DFT results

O vacancy with 2 La in place of 2 Hf beside it near the interface of orthorhombic HfO2(100) on amorphous SiO2, 0.7 Å beyond interface 1, inside orthorhombic HfO2 / HSE06 (remark: one site in one model; includes a wider rearrangement of the stack; this method missed its lab check) / transition level above valence band of orthorhombic HfO2 (0/-2) 5.44 eV